Calculated properties

Co(0001) (clean surface), W atom (bonded to 6 F, and to Co of the surface) of intact adsorbed WF6, θ = 1.19 nm⁻²; RPBE ΔSCF on r2SCAN+rVV10 geometries (remark: not checked against measurements; partly dissociated, with a bond stretched by over 18%; about the mean of a spin-split line; less sure for a transition metal in a compound); work-function-corrected W 4f7/2 binding energy shift vs. W with 6 bonded F neighbours in WF6 vapour (Φ of the adsorbate-free surface added): -6.50 eV
transition state for diffusion of O into the Si-terminated C49-TiSi2(021) surface, axes a < c < b, 1.2 O atoms/nm², between its most stable site on the surface and that up to 2.37 Å deep; rev-vdW-DF2 (remark: the real surface would probably be partly covered by its own adatoms; the saddle leads to a state with a displaced host atom); largest atomic displacement in the host lattice: 1.52 angstrom; energy penalty for host lattice deformation: 1.18 eV
rutile cell of 8 TiO2 formula units with 2 Ti replaced with La and 2 Li inserted interstitially, most stable arrangement identified, P1 cell fully relaxed at 0 GPa; HSE06 on r2SCAN+rVV10 geometries (remark: not checked against measurements; the rutile cell is partly reconstructed); calculated bandgap: 4.62 eV
GaN/Si3N4 heterostructure formed on the polar surfaces of GaN, N atom (bonded to 3 Ga at 1.87 to 1.88 Å; 3.6 Å from the defect's centre; 0.8 Å into the GaN from the interface at the N face (000-1) of GaN) at a Si dangling bond (backed by three N) (charge 0; spin moment 1 μB; 1.0 Å into the amorphous Si3N4 from the interface at the N face (000-1) of GaN) in a stack; HSE06 (remark: one small model of the interface); ground-state IAO charge of N: -0.92 e
Si3N4(0001) (β phase, NH2: 6.0 nm⁻², NH: 6.0 nm⁻²), N atom (in C6H18HfN3; bonded to 2 C and Hf; accepting an H bond from N; one of 3 alike) of the adsorbed product of the step N-H* + HfCp(NMe2)3 → N-Hf(NMe2)3* + CpH, θ = 0.67 nm⁻²; PBEsol ΔSCF on r2SCAN+rVV10 geometries (remark: not checked against measurements; the product may have lower forms); core-level shift of N 1s, referenced to N bonded to 2 C and Hf in isolated HfCp(NMe2)3, mean of 3 such atoms: -1.57 eV
Hf at the Mo(110)/α-Al2O3(0001) coincidence interface with Al-terminated α-Al2O3, solute on the most open Mo site, one per 0.77 nm², 11:4 cell match, 7.1° rotation, Al2O3 strain 2.4% and -3.9%; r2SCAN (remark: not checked against measurements; an idealized interface, with no sites tried inside the Al2O3; the cell's two interfaces act on each other across the thin layer); segregation energy from substitutional solution in bulk molybdenum (negative when the solute is bound): -0.16 eV
gaseous HfF4(NHMe2), name: (dimethylamine)tetrafluorohafnium; G0W0@ωB97X-D3(BJ)//ωB97X-D3(BJ) (remark: not checked against measurements); ionisation energy of occupied level 7, counted from the highest, degenerate levels grouped: 15.1 eV; ionisation energy of occupied level 8, counted from the highest, degenerate levels grouped: 15.2 eV; ionisation energy of occupied level 9, counted from the highest, degenerate levels grouped: 15.6 eV; ionisation energy of occupied level 10, counted from the highest, degenerate levels grouped: 16.6 eV; ionisation energy of occupied level 11, counted from the highest, degenerate levels grouped: 17.2 eV; ionisation energy of occupied level 12, counted from the highest, degenerate levels grouped: 18.3 eV
Al–P bond cleavage in Al(OH)2(H2O)-PH2 (a cluster model of AlP) by H3PO4 in aqueous solution, 3 added explicit waters, c(etchant) = 1 mol/L, via initial addition of the new group to the metal; ωB97M-V/C-PCM//B3LYP-D4 (remark: this method missed its lab check; in ωB97M-V/SMD it lies below a neighboring minimum, so is no barrier from that side; includes the metal's uptake of water; the metal may hold too few waters); relative Gibbs energy of TS1 (Al-O bond forming and H transfer, 25 °C, separated reactants taken as zero): -7.3 kJ mol⁻¹; relative Gibbs energy of TS2 (3 H transfers, 25 °C, separated reactants = 0): 3.2 kJ mol⁻¹; Gibbs free energy of the fourth transition state (Al-P bond cleavage) relative to the separated reactants at 25 °C: -104.2 kJ mol⁻¹